With PBEsol, we obtain for Si: silicon with 3 B added and 1 Si removed, in charge state −1, structure 093d38 a relative energy (starting structure = 0) of -0.11 eV.